Simulation summary

Formula	Symmetry	Functional	Bulk modulus K [GPa]
ZrNiCuSi2	I-4m2	HSE06	169